Simulation summary

Formula & Symmetry & Case & Theory & Result & expt. \\
\hline
chalcopyrite AgAlS2 & #122 & - & HSE06 & lattice constant a 5.737 Å; lattice constant c 10.38 Å; density 3.870 g/cm³; mean distance to the nearest neighbour 2.338 Å; shortest distance from S to its first shell of neighbours 2.258 Å; longest distance from S to its first shell of neighbours 2.576 Å & a = 5.707, c = 10.28 Å (chalcopyrite, 298 K), density = 3.93 g/cm³ (chalcopyrite, 298 K) \\
monoclinic Ga4SSeTe2 & #6 & - & HSE06+D3 & lattice constant a 6.693 Å; lattice constant b 3.899 Å; lattice constant c 8.581 Å; density 4.896 g/cm³; mean distance to the nearest neighbour 2.462 Å; β of the conventional cell 102.3 ° & - \\
cubic CrFe3Te4 & #215 & - & GGA-PBEsol & lattice constant a 5.649 Å; density 6.723 g/cm³; mean distance to the nearest neighbour 2.498 Å; shortest distance from Te to its first shell of neighbours 2.488 Å; longest distance from Te to its first shell of neighbours 2.565 Å & - \\
rhombohedral NiPd4 & #166 & spins ferromagnetic & r²SCAN & lattice constant a 2.740 Å; lattice constant c 33.03 Å; density 11.23 g/cm³; mean distance to the nearest neighbour 2.643 Å & - \\